DFT results

Crystal & Space group & Case & Functional & Remark & Result \\
\hline
Hg2Zn2OF6 & Fd-3m, cubic & neutral F-site vacancy, vs. pure elements, 44 atoms/cell & DFT-HSE06 & doubtful: it includes the strain energy of another functional's geometry & formation energy E_f 3.58 eV \\
Sr2RuRhO6 & R-3, rhombohedral & neutral O-site vacancy, supercell of 30 atoms & DFT-r2SCAN & - & net spin magnetic moment per cell 8.998 Bohr magnetons; maximum site-projected spin moment 1.843 Bohr magnetons \\